Computed values

| Crystal | Space group | Theory | Lowest optical phonon at the zone centre (negative if imaginary) [cm⁻¹] |
|---|---|---|---|
| LaSc$_3$O$_6$ | No. 146 | SevenNet-0 (machine-learned potential) | 120.1 |